Computed values

PbO2 [I4/m] by r2SCAN => lowest optical phonon at the zone centre (negative if imaginary) 48.02 cm⁻¹
Li2Tl2STeSe2 [P1] by PBEsol => volume 27.2 Å³ per atom
Cd2Ba4Sb3P [Cm, #8], in the Ba4Zn2Sb3P lattice by HSE06 => calculated smallest direct gap 1.028 eV
Pb2GeSn [R-3m] by r2SCAN => density of states within about 0.2 eV of the Fermi level 0.178 states/eV per atom